First-principles data

1. Ni_n (n = 4) on O-precovered W(110) (½ ML O in threefold hollows, 2×1 periodicity), energetically preferred 3D or upright adsorption geometry: r²SCAN+rVV10 minimum Ni-Ni interatomic distance in the cluster 2.23 Å, min. distance to a surface oxygen atom 1.89 Å, sum of the Bader charges of the cluster atoms 0.23 e, net spin magnetisation of the cluster by Hirshfeld partitioning 2.7 Bohr magnetons, metal–support adhesion energy of the whole cluster, with the free cluster held in its adsorbed shape (positive if bound) 7.62 eV
2. OH-terminated m-HfO₂(1̄11) (terminal OH: 2.3 nm⁻², bridging OH: 2.3 nm⁻²), C atom (in C10H14IrO4; bonded to H and 2 C; one of 2 alike) of the adsorbed product of the step O-H* + Ir(acac)3 → O-Ir(acac)2* + Hacac, surface coverage 0.76 nm⁻²: r²SCAN ΔSCF on r²SCAN+rVV10 geometries (remark: its lab check passed, but had no case like this; the product may have lower forms) C 1s core-level binding energy (CLBE, from the surface's pre-adsorption vacuum level, aligned to one measured peak) 289.35 eV
3. wurtzite GaN (space group P63mc), Cd on Ga's site next to Si on Ga's site, charge 0, C1 symmetry, local vibrational mode: the 3rd highest of 10 found about its light atoms, mainly a stretch of N-Si: PBEsol at r²SCAN's lattice (remark: the defect has a further local mode, which wasn't calculated; may lie within the host's longitudinal optical band) harm. freq. 748 1/cm
4. intermediate in the aqueous cleavage of the Ge-Ge bond of GeH(GeH3)2-GeH3 (a cluster model of germanium) by water (helped by H3PO4), 3 further explicit waters, etchant at 1 mol/L, direct path with no adduct; at this point: with the bond broken and a new group on the center: B3LYP-D4/C-PCM Ge–Ge(leaving group) distance 4.197 Å, germanium–oxygen distance in the new bond 1.937 Å, angle between the newly bound group and the leaving group at the reaction center 47 deg
5. H-covered Si₀.₅Ge₀.₅(100) surface (2×1, 1 H on each dimer atom), etch step (*Ge)(*GeH)(*Si)SiH + F2(g) → (*Ge)(*GeH)SiHF + *SiF (F2 breaking the Si-Si back bond), initial d(Si–H) = 1.49 Å, d(Si–Si) = 2.36 Å, d(Si–Ge) = 2.40 and 2.45 Å at the reacting Si, 2.36 Å bond cleaved, 1.22 nm² supercell: r²SCAN+rVV10 (remark: one random arrangement of the alloy) zero-point energy difference, product minus isolated reactants 0.08 eV
6. oxygen diffusion toward the stepped Ir(211) surface from below, O_sub → O_ads between lowest-energy sites, starting depth ≤ 2.15 Å, weakest-bound of 4 adatoms per cell (5.5 nm⁻²), the rest coadsorbed: RPBE on rescaled rev-vdW-DF2 geometries (remark: not checked against measurements; the highest saddle may be that of a move along the surface; the saddle leads to a state with a displaced host atom) overall barrier height excluding zero-point energy 0.00 eV
7. an extra Ir atom in amorphous Y2O3, charge -1, Fermi level at mid-gap, mean over cells' lowest sites: r²SCAN+rVV10 on r²SCAN geometries (remark: not checked against measurements; a learned potential made the glass) dissolution energy relative to bulk Ir 3.01 eV, solution energy referenced to the isolated Ir atom -4.57 eV
8. monoclinic ZrO₂ (space group P2₁/c), Ta substituting for Zr paired with Cl substituting for O, charge +1, spin 1/2, on the O site with 3 Zr at a mean 2.09 Å, about C1 symmetry, nucleus: O with 1 Ta at 2.03 Å and 3 Zr at 2.17 to 2.30 Å, 2.03 Å from the atom with the most spin: r²SCAN on HSE06 geometries (remark: in a test radical the isotropic part was over 25% off the all-electron value) isotropic hyperfine interaction with the oxygen-17 nucleus -5.78 MHz, uniaxial hyperfine constant b of the oxygen-17 nucleus (A∥ = a + 2b) -8.33 MHz
9. Mg₃CdTe₄ (space group P4̄3m), Bi substituting for Te, atomically ordered alloy: HSE06 nearest-neighbour Bi–Te distance, charge state +3 2.95 Å, distance of the Bi atom from the lattice site, charge +3 1.53 Å, nearest-neighbour Bi–Mg distance, charge state +2 2.94 Å, distance of the Bi atom from the lattice site, charge +2 1.02 Å, nearest-neighbour Bi–Mg distance, charge state +1 2.91 Å, distance of the Bi atom from the lattice site, charge +1 0.18 Å
10. cleavage of B-O in B(OH)F-OSi(OH)₃ (cluster model for borosilicate glass) by HF₂⁻/NH₄⁺ in aqueous media, extra explicit H2O: 3, etchant: 1 mol/L, preassociated, mechanism: associative: ωB97M-V/SMD//B3LYP-D4 (remark: this method missed its lab check; no saddle was found, so a constrained structure stands in for it) third-step (B–O bond scission) transition-state electronic energy relative to the reactants at infinite separation -42.2 kJ mol⁻¹
11. amorphous In-Zn oxide (In:Zn = 2:1), O atom (bonded to 1 In and 3 Zn at 2.01 to 2.11 Å), defect-free, quenched sample 6: r²SCAN with semicore states (remark: such values missed their lab check; a learned potential made the glass) oxygen-17 quadrupolar coupling C_Q -3.04 MHz
12. C diffusion along the (11-21)[1-100] symmetric tilt grain boundary in hcp Ru: RPBE (remark: the same calculation in r2SCAN missed its lab check) diffusion barrier of interstitial C along [11̄00] 1.04 eV, diffusion barrier of interstitial C along [112̄6̄] 1.04 eV
13. H transfer to the surface (SiH₃CH₃* → SiH₂CH₃* + H*) on the Si-terminated TaSi₂(101̄2) slab with a preadsorbed I layer of 6.5 atoms nm⁻², supercell area of 1.53 nm²: rev-vdW-DF2 (remark: this method missed its lab check on clean surfaces' barriers; the barrier may be far too high, as the path may not begin at the reactant's lowest pose; the surface itself rearranges; the layer rearranges into a higher form than its reference, and a lower one may exist; the search may have missed a lower arrangement of the layer; the barrier may be far too high, as the top wasn't joined to the reactant; getting through the layer probably has a higher barrier; no saddle, as the path falls straight to the products) peak energy of the proposed reaction pathway with respect to the gaseous reactant 0.89 eV
14. a shorted capacitor of wurtzite Ga0.67Sc0.33N (0001) between N-ended ZrN(111) electrodes, 8 cation planes thick, ordered alloy with zigzag chains of the rarer cation, rock-salt ZrN strained to fit the film, abrupt single-domain model: RPBE on r²SCAN+rVV10 geometries (remark: the same calculation in HSE06 missed its lab check; an electrode reconstructed) EC − EF at the interface that the polarisation points away from 2.75 eV, electron Schottky barrier height with polarization pointing toward the interface 1.32 eV, hole barrier height for polarization directed away from the interface 0.35 eV, p-type Schottky barrier with polarisation pointing towards the interface 1.79 eV
15. hexagonal La2O3 (space group P-3m1), Ge on La's site next to N on O's site, charge +3, spin 1/2, on the O site with 4 La at a mean 2.39 Å, about C1 symmetry, nucleus: O with 5 La at 2.42 to 2.99 Å, 3.08 Å from the atom with the most spin: PBEsol on HSE06 geometries isotropic hyperfine interaction with the oxygen-17 nucleus -5.88 MHz, uniaxial hyperfine constant b of the oxygen-17 nucleus (A∥ = a + 2b) -7.39 MHz, oxygen-17 quadrupole coupling constant (QCC) 0.71 MHz, N↑ − N↓ in the atom's Voronoi cell 0.049 electrons
16. pseudomorphic Si₀.₅Ge₀.₅/Si(001), Si atom (bonded to 1 H at 1.71 Å and 4 Si at 2.33 to 2.53 Å; bonded to the added H; 6.3 Å into the Si from the interface) at interstitial H (charge -1; 7.3 Å into the Si from the interface) in a stack: PBEsol ΔSCF on HSE06 geometries (remark: atoms' shifts narrowly missed their lab check; one small model of the interface; the frozen core made Si's shifts 12% too large in test molecules; includes this model's interface dipole) Si 2p CLS vs. the mean BE in the defect-free Si₀.₅Ge₀.₅ interior -0.37 eV, Si 2p initial-state shift with respect to the average binding energy in the interior of the Si₀.₅Ge₀.₅ without the defect -0.45 eV, contribution of final-state effects to the silicon 2p XPS peak shift from the mean position inside the Si₀.₅Ge₀.₅ without the defect 0.08 eV
17. extra yttrium atom in fluorosilicate glass (SiOF) with F content of 7%, +2 charge state, Fermi level at the middle of the gap, averaged over supercells using the most stable site in each: PBEsol on r²SCAN geometries (remark: not checked against measurements; the glass is a bond-switching model) dissolution energy relative to bulk Y 0.52 eV, solution energy referenced to the isolated Y atom -4.09 eV
18. perovskite CaTiO3 with 1 K for Ca and 1 Nb for Ti in 8 formula units, one quasi-random cell, stress-free, space group P1, pseudocubic axes a ≤ b ≤ c: LDA (remark: the same calculation in r2SCAN+rVV10 missed its lab check; the perovskite cell's tilts and polarity may come from its cation order; the cell is polar, so this may be a frozen ferroelectric's response) frequency of the soft mode polarized along a 100 1/cm, frequency of the b-polarised soft phonon 42 1/cm, soft phonon frequency for polarization along c 124 1/cm, fraction of the a-axis ionic permittivity due to the soft mode 0.39, fraction of the b-axis ionic permittivity due to the soft mode 0.77, relative contribution of the soft mode to the lattice dielectric constant along c 0.09
19. reaction ScCp2Cl(g) + 12 Al(CH3)2Cl(g) → Al3Sc(s) + 2 AlCp(g) + 6 Al(CH3)Cl2(g) + AlCl(g) + 18 CH3(g): CCSD(T) with measured sublimation enthalpies and rev-vdW-DF2's formation energy of the solid reaction enthalpy at 298 K 36.09 eV
20. a-In-Ga-O (cation ratio In:Ga = 1:1), O atom (bonded to 2 In and 2 Ga; 3.76 Å from the defect) at interstitial H (charge -1; as a hydroxyl; nearest metals Ga at 2.4 Å, In at 2.7 Å, In at 2.8 Å, Ga at 3.0 Å and Ga at 3.1 Å): r²SCAN (remark: not checked against measurements; a learned potential made the glass; it may ionize in a larger cell; metals trap two of the electrons, and in HSE06 such forms are almost never as stable as charge +1; without the cell's charged background, about 0.2 eV higher per unit of positive charge; with the core hole its sign may differ) O 1s BE shift (initial state only) vs. mean O BE of the defect-free film -0.04 eV, initial-state O 1s core-level binding energy shift relative to the same atom in the defect-free structure -0.02 eV
21. gaseous MnBr(CO)2, name: bromodicarbonylmanganese: binary-encounter-Bethe (BEB) theory on G0W0 levels//ωB97X-D3(BJ) (remark: not checked against measurements) total electron impact ionisation cross-section at 50 eV 13.1 Å², total electron impact ionisation cross-section at 70 eV 14.0 Å², total electron impact ionisation cross-section at 100 eV 14.0 Å², total electron impact ionisation cross-section at 200 eV 11.6 Å², total electron impact ionisation cross-section at 500 eV 7.20 Å², total electron impact ionisation cross-section at 1000 eV 4.47 Å²
22. clean (110) surface of In₀.₅Ga₀.₅As, O atom (bonded to C, and to Ga of the surface; accepting an H bond from O) of intact adsorbed hexafluoroacetylacetone (enol), surface coverage 0.69 nm⁻²: r²SCAN on r²SCAN+rVV10 geometries (remark: the alloy is an ordered stand-in) ground-state Bader charge of O -1.25 e, Bader charge of O with the core hole (hole charge included) -0.75 e, increase in the adsorbate's Bader electron population with the core hole (an overestimate of the charge transfer) 0.35
23. amorphous In-Ga-Zn-O (In:Ga:Zn = 10:1:1), H atom (neighbours Ga at 1.68 Å (which has 3 O), In at 1.93 Å (4 O); nearest O at 2.54 and 2.72 Å) at an O vacancy holding two H (charge +2; as one H on metal and a hydroxyl; the missing O was bonded to 2 In and 1 Ga; nearest metals Ga at 1.8 Å, In at 2.0 Å, In at 2.3 Å, In at 3.2 Å and In at 3.5 Å): LAK on r²SCAN geometries (remark: such values missed their lab check, which had only other elements; a learned potential made the glass) C_Q (e²qQ/h) of ²H 0.077 MHz, electric-field-gradient (EFG) asymmetry η 0.23
24. amorphous In-Ga-Zn-O (In:Ga:Zn = 5:1:6), O atom (bonded to 3 In; to 4 In without the defect; 3.79 Å from the defect) at interstitial H (charge +1; as a hydroxyl; nearest metals In at 2.6 Å, In at 2.6 Å, Zn at 2.7 Å, Zn at 2.7 Å and In at 3.0 Å): LAK on r²SCAN geometries (remark: such values missed their lab check; a learned potential made the glass) oxygen-17 quadrupolar coupling C_Q 3.89 MHz